Computed values

- CH3C(CH3)C(CH3)CH3* dissociation to CH3C(CH2)C(CH3)CH3* + H* at the (0001) surface of ruthenium: RPBE//rev-vdW-DF2 (remark: not checked against measurements) reaction energy at infinite separation of the adsorbed species -0.47 eV